zincblende aluminum arsenide, nitrogen diffusing interstitially, q = 0, unpaired electrons: 1
functional: HSE06 hybrid DFT
E_m (3D): 1.81 eV

Cu3AsSe4(001) surface in I-42m, tetragonal, terminated by half a plane of Cu over 2 Se
functional: r2SCAN meta-GGA
surface relaxation Δz of the outer Cu atoms (relative to the slab center, outward positive): -1.14 Å

MgCd2O3(110) surface in Cmc2_1, orthorhombic, terminated by O over Cd, from the bulk band edges
functional: HSE06 hybrid DFT
electron affinity (EA): 4.53 eV

strontium yttrium tantalate in P2_1/c, monoclinic, hydrogen interstitial defect, growth conditions giving the lowest defect formation energy
functional: r2SCAN with HSE06 band edges
formation energy (charge +1, Fermi level at VBM): -1.91 eV
formation energy (charge -1, Fermi level at VBM): 6.43 eV

BaCl2·H2O in Pnma, orthorhombic, vacant hydrogen site, on the 4c site with fractional coordinates (0.08, 0.25, 0.66)
functional: r2SCAN with HSE06 band edges
zero-phonon energy for electron capture at a centre of charge 0: 4.74 eV
relaxation energy E_rel (electron capture, initial charge 0): 1.78 eV
mean phonon energy of the q → q − 1 electron-capture transition with q = 0: 63 meV
classical energy barrier to non-radiative electron capture by the defect in charge state 0: 1.23 eV
vertical emission energy for radiative electron capture by the 0 state: 2.96 eV
full width at half maximum of the emission band at 300 K for electron capture at charge 0: 0.86 eV

GdAl(100) surface in Pbcm, orthorhombic, terminated by Gd over Al
functional: r2SCAN meta-GGA
surface relaxation Δz of the outer Gd atoms (relative to the slab center, outward positive): -0.13 Å

Ba2MgBi2(010) surface in Cmc2_1, orthorhombic, terminated by Ba over Bi
functional: r2SCAN+rVV10
tensile surface stress τ averaged over in-plane directions: 0.0 N/m

baddeleyite-type hafnium dioxide, lutetium–lutetium complex (Lu_Hf–Lu_Hf)
functional: HSE06 hybrid DFT
remark: the host may rearrange around Lu_Hf–Lu_Hf(0)
metastable acceptor ionization energy (-1/0): 1.48 eV
metastable charge-state transition level (-1/0) under the CBM: 4.20 eV

CuBSe0.5S1.5 in I-42d, tetragonal, random substitutional alloy
functional: r2SCAN meta-GGA
V/N: 14.7 Å^3/atom

Zr3AsN in Cmcm, (100) surface, ending in Zr3AsN over Zr3AsN
functional: r2SCAN meta-GGA
work function: 3.22 eV

Mg6NiO8(100) surface in Fm-3m, cubic, terminated by O over Mg4O2, from the bulk band edges
functional: r2SCAN+U
ionisation energy: 5.90 eV

ZnSi0.75Ge0.25P2 in I-42d, tetragonal, random substitutional alloy
functional: HSE06 hybrid DFT
calculated band-gap energy: 1.99 eV

RhGeTe3 in R-3, rhombohedral, arsenic substitutional on tellurium
functional: r2SCAN+rVV10 with HSE06 band edges
number of singly occupied orbitals in the 0 charge state: 1
number of singly occupied orbitals in the -1 charge state: 0.00

ScSe2 in C2/m, As on Se's site, site 4i at 0.46 0 0.79
functional: r2SCAN with HSE06 band edges
charge-state transition level (0/+1) referenced to the VBM: 0.08 eV
donor ionization energy (0/+1): 0.82 eV
acceptor ionization energy (-1/0): 0.59 eV
charge-state transition level (-1/0) under the CBM: 0.31 eV

La5Ru19P12(21-30) surface in P-62m, hexagonal, terminated by RuP over LaRuP
functional: r2SCAN meta-GGA
work function: 4.19 eV

KSb2(PO4)(SO4)2(011) surface in P-1, triclinic, terminated by K over O
functional: r2SCAN meta-GGA
tensile surface stress τ averaged over in-plane directions: -0.4 N/m

HgPdBr4 in P2_1/c, monoclinic
functional: r2SCAN+rVV10
convex hull distance ΔE_hull: 23 meV per atom
cohesive energy E_c: 2.30 eV/atom
crystal density: 6.27 g/cm3
spin-orbit-corrected formation energy per atom: -0.441 eV/atom

Ba6Se5S in C2/m
functional: r2SCAN+rVV10
V/N: 35.5 Å^3/atom

eta carbide (Fe2C), (010) facet, terminated by Fe over C
functional: r2SCAN meta-GGA
surface relaxation Δz of the outer Fe atoms (relative to the slab center, outward positive): -0.17 Å

La3CoWO6S3 in P6_3/m, hexagonal, fluorine substitutional on oxygen, growth conditions giving the lowest defect formation energy
functional: r2SCAN with HSE06 band edges
remark: further charges may be stable
E_form (E_F at midgap): 0.37 eV

silver ditungstate(011) surface in P-1, triclinic, terminated by Ag over O, from the bulk band edges
functional: r2SCAN meta-GGA
electron affinity (EA): 3.69 eV

Pr5Si2O8(SeO3)3F in P-1, triclinic, magnesium substitutional on praseodymium, Wyckoff position 2i (0.31, 0.92, 0.14)
functional: r2SCAN with HSE06 band edges
unpaired electron count excluding 4f shells at charge +3: 0.00
unpaired electron count excluding 4f shells at charge 0: 1
unpaired electron count excluding 4f shells at charge -1: 0.00

Ca2SnO4 in Imma, Li on Ca's site, site 4e at 0 0.25 0.61
functional: r2SCAN with HSE06 band edges
remark: further charges may be stable
full width at half maximum of the emission band at 300 K for electron capture at charge 0: 0.65 eV

CsY(SeO4)2 in P-3m1, trigonal, self-trapped electron polaron
functional: r2SCAN meta-GGA
remark: The perfect crystal gains by a distortion that a defect or a carrier set off in another calculation, so it is probably unstable at 0 K, and these numbers are for the undistorted form
self-trapping energy: 1.61 eV
energy level below the conduction band minimum: 4.16 eV
lattice distortion energy: 2.55 eV
barrier height for site-to-site hopping: 1.04 eV

BiB2O4F in P3_2, trigonal, nitrogen substitutional on oxygen, Wyckoff 3a (0.15, 0.35, 0.6), at the chemical potential limit that most favors the defect
functional: r2SCAN with HSE06 band edges
E_form (E_F at midgap): 1.97 eV

Cu2CdGeTe4 in I-42m, Cd on Cu's site
functional: HSE06 hybrid DFT
charge-state transition level (0/+1) referenced to the VBM: 0.67 eV
donor ionization energy (0/+1): 0.02 eV

potassium hexachlororuthenate(IV) in C2/m, monoclinic, (001) facet, terminated by KCl2 over Cl
functional: r2SCAN+rVV10
site-projected magnetic moment of the outermost Ru atoms: 1.33 Bohr magnetons

ordered W0.875Mo0.125Se2 in P-6m2, hexagonal, vacant tungsten site, on the 1a site, fractional coordinates 0, 0, 0
functional: r2SCAN+rVV10 with HSE06 band edges
acceptor ionization energy (-1/0): 0.49 eV
charge-state transition level (-1/0) under the CBM: 0.99 eV
charge-state transition level (-2/-1) referenced to the VBM: 0.97 eV
charge-state transition level (-2/-1) under the CBM: 0.51 eV
charge-state transition level (-3/-2) referenced to the VBM: 1.47 eV
charge-state transition level (-3/-2) under the CBM: 0.01 eV

NbVO4(100) surface in I4_1md, tetragonal, terminated by O over NbVO2
functional: r2SCAN+U
mean E_surf: 0.91 J/m²
offset of occupied surface levels above the VB edge: 0.46 eV
depth of empty surface states below the conduction band minimum: 0.10 eV
isotropic part of the mean tensile surface stress: 1.1 N/m

Li4SeO5 in C2/c, monoclinic, copper interstitial defect, growth conditions giving the lowest defect formation energy
functional: r2SCAN with HSE06 band edges
remark: further charges may be stable
E_form (E_F at midgap): 3.14 eV

Mg2HfO4 in C2/m, Dy on Mg's site
functional: r2SCAN with HSE06 band edges
remark: further charges may be stable; 4f levels left out
charge-state transition level (0/+1) referenced to the VBM: 4.64 eV
donor ionization energy (0/+1): 0.85 eV

Nb6Zn7 in R-3m, rhombohedral, Cu as a dilute alloying solute
functional: r2SCAN meta-GGA
remark: it replaces Zn
dissolution energy at saturation: 0.05 eV
volume change: -1.9 Å³ per solute atom